Calculated properties

Compound	Space group	Case	Method	Remark	Formation energy [eV]
InBP2	R3m	neutral P vacancy (4-fold site), 28-atom cell, from the pure elements	DFT-PBEsol	-	-0.44
K₂TaNbO₆	Amm2, No. 38	neutral native O interstitial, 30-atom host supercell, chemical potentials taken from the elemental phases	rVV10	doubtful: it includes the strain energy of another functional's geometry	1.73